Simulation summary

Compound	Space group	Case	Theory	Remark	Computed energy band gap [eV]	experiment
Ti2Ag4Ni2B	I4/mmm, no. 139	-	PBEsol+SOC	-	0.00	-
La4PtIn3	Pmm2, no. 25	-	HSE12s	-	0.00	-
2H-YCuO2	P63/mmc	-1.6% uniaxial strain along [0001]	DD-RSH-CAM	-	4.91	unstrained YCuO2 (phase not stated): optical gap = 3.5 eV
Ba2LaFeO6	Fm-3m, no. 225	constrained to the Ba2ScFeO6 lattice	LC-ωPBE	-	7.28	-
AlCl3 (aluminum chloride)	R-3, no. 148	at 3 GPa	DD-RSH-CAM	-	8.55	-
YNiLiSi2	I-4m2	-	r²SCAN	-	0.00	-
Si2S3O	C2, no. 5	-	HSE	-	4.52	-
Y2GeSi2	Immm, no. 71	-	optB88-vdW	-	0.00	-
SrSn4SeS4	Imm2, no. 44	-	r²SCAN	-	0.34	-
SiSe2	Cc	-	GLLB-SC	-	3.41	SiSe2 (phase not stated): band gap = 2.4 eV
KNa2Au3C6	C2/m	-	CAM-B3LYP	-	4.92	-
Sb2ScAlO6	R3m, no. 160	-	AM05	-	3.27	-
wurtzite cadmium selenide	P6_3mc, no. 186	uniaxially strained by +1.5% along [11-20]	HSE	-	1.53	unstrained CdSe (P63mc): band gap = 1.73 eV (bulk)
Al3GaP4	Amm2, no. 38	-	PBEsol+D3(BJ)	-	1.18	-
Rb2KInBr4	P2/m	+1% uniaxial strain along [001]	HSE	-	3.90	-
HfSn3O8	P-4m2, no. 115	uniaxially strained by -0.5% along [001]	r2SCAN+rVV10	-	2.89	-
CN	Pnnm, no. 58	-	r²SCAN	-	4.10	-
YAuOS	Cmme, no. 67	-	GW (G₀W₀@HSE06)	-	1.02	-
MgCu2GeTe4	I-42m, no. 121	at 4 GPa	LDA	-	0.16	-
Ca3Cu2	Immm, no. 71	-	r²SCAN	-	0.00	-
Te2Se	P6_3mc, no. 186	uniaxially strained by +3% along [1-100]	rVV10	doubtful: the gap is so narrow that the bands may be crossed or inverted	0.09	-
KNbO3	P4mm	-	HLE16	-	1.61	-
MnAlSi	I4mm, no. 107	-	LDA (VWN)	-	0.42	-
MgCd5S2Te4	P3m1, no. 156	-	HSE	-	1.07	-
HfTi2InB	P4/mmm, no. 123	-	TM	-	0.00	-
Cu2CdGeSe3Te	Cm	-	GW (G₀W₀@r2SCAN)	-	0.31	-
BiAlO3	Cm	on the lattice of BiGaO3	HSE	-	3.64	-
YScNi4Ga2	P-6m2	-	SOGGA	-	0.00	-
TaVB4	P6/mmm, no. 191	m/n superlattice, m = 1, n = 1	PBEsol+DMFT	-	0.00	-
AlSiP	R3m, no. 160	+1.5% (11-20) biaxial strain	HSE	-	1.64	-
Be2PbSiP4	I-4	-	SG4	-	0.00	-
TaNb2Au6	R-3m, no. 166	at 4 GPa	LDA (VWN)	-	0.00	-